DFT results

| Crystal | Symmetry | System | Method | Mean Te 3d5/2 core-level binding energy from core-hole calculations [eV] | Site-to-site spread in Te 3d5/2 binding energy (max − min) [eV] |
|---|---|---|---|---|---|
| PtScTe₄ | P3̄m1 | element: Te | r2SCAN, with a core hole | 572.08 | 1.29 |